Computed values

Hf3Co2Cu (P4/mmm), (110) surface, 6.7 Å film / DFT-HSE06 / near-Fermi-level density of states (DOS, window half-width ≈ 0.2 eV): 0.456 states/eV per atom
InCoRhSc(1 1 0) surface (F-43m, #216), film thickness 6.6 Å / DFT-r2SCAN (remark: doubtful) / near-Fermi-level density of states (DOS, window half-width ≈ 0.2 eV): 0.649 states/eV per atom
MgZn2-type Mg2Ba(10-10) surface, film thickness 17.0 Å / DFT-PBEsol / near-Fermi-level density of states (DOS, window half-width ≈ 0.2 eV): 0.907 states/eV per atom
NaHg (Cmcm), (001) surface, 5.1 Å film / DFT-PBEsol / near-Fermi-level density of states (DOS, window half-width ≈ 0.2 eV): 0.391 states/eV per atom
YbPb (P4/mmm), (101) surface, 13.8 Å film / MS-PBEl / near-Fermi-level density of states (DOS, window half-width ≈ 0.2 eV): 0.423 states/eV per atom
Mo2C(11-20) surface (R-3m, #166), film thickness 7.4 Å / DFT-HSE06 / near-Fermi-level density of states (DOS, window half-width ≈ 0.2 eV): 0.535 states/eV per atom
CoLaC(0 1 0) surface (P2_1/c, #14), film thickness 9.4 Å / DFT-r2SCAN / near-Fermi-level density of states (DOS, window half-width ≈ 0.2 eV): 0.419 states/eV per atom
In3Zr5, slab model of the (110) surface, thickness ≈ 8 Å, indexed as {101} in the underlying tetragonal cell, Sn substituted for the outermost In / DFT-PBEsol / near-Fermi-level density of states (DOS, window half-width ≈ 0.2 eV): 1.145 states/eV per atom
ZnHf2C(0 0 1) surface (Cmcm, #63), film thickness 4.5 Å / vdW-DF3-opt1 / near-Fermi-level density of states (DOS, window half-width ≈ 0.2 eV): 0.680 states/eV per atom
SnPd5 (Cmmm, #65) / DFT-PBEsol / near-Fermi-level density of states (DOS, window half-width ≈ 0.2 eV): 0.692 states/eV per atom / Hill-averaged shear modulus G_H: 53.16 GPa / E_VRH: 145.7 GPa / Poisson's ratio (Hill): 0.371 / polycrystalline longitudinal elastic wave velocity v_l: 4.684 km s⁻¹ / shear sound speed (polycrystalline): 2.123 km s⁻¹
AuPtLaSi2(1 0 0) surface (P4/nmm, #129), film thickness 10.8 Å / AM05 / near-Fermi-level density of states (DOS, window half-width ≈ 0.2 eV): 0.499 states/eV per atom
Sn2In, slab model of the (001) surface, roughly 7 angstroms thick / DFT-PBEsol (remark: doubtful) / near-Fermi-level density of states (DOS, window half-width ≈ 0.2 eV): 0.695 states/eV per atom